monoclinic ordered AlP0.875As0.125 (Cm) by PBE -> lowest zone-centre optic mode frequency (negative when imaginary) 94.25 1/cm, average high-frequency dielectric constant 8.304, long-wavelength refractive index n∞ averaged over polarisation directions 2.882